When H interstitial in amorphous In-Zn-O (In:Zn = 1:2) (number of atoms: 156, sample index: 2) is calculated with r²SCAN + transition-state theory (remark: a learned potential made the glass; not checked against measurements), the ratio of the proton's diffusivity to the deuteron's (at 100 °C) is 2.7, the ratio of the proton's diffusivity to the deuteron's (at 200 °C) is 2.1, the ratio of the proton's diffusivity to the deuteron's (at 300 °C) is 1.9 and the ratio of the proton's diffusivity to the deuteron's (at 400 °C) is 1.7.